Simulation summary

CdZn2O3 in Cm, -1.5% uniaxial strain along [100] by CHGNet 0.3.0 (machine-learned potential) => volume per atom 14 Å³ per atom
BiSbTe3 in P21/m by PBE+D3(BJ) => volume per atom 33 Å³ per atom
TiHfO₄ in Cmmm, no. 65, (001)-plane biaxial strain: -1.6% by LDA => volume per atom 11 Å³ per atom
CrNiTi₂O₆ in R3, no. 146 by PBE (remark: not the ground state) => volume per atom 10 Å³ per atom